Computed values

We ran r²SCAN on a (001) slab of NbO2 (space group P2_1/c, no. 14) (thickness t = 10.1 Å) and found that its electron affinity χ is 4.13 eV.
When a (100) slab of KHSe3 (space group P-1, no. 2) (thickness t = 6.3 Å) is calculated with HISS, the electron affinity χ is 3.04 eV.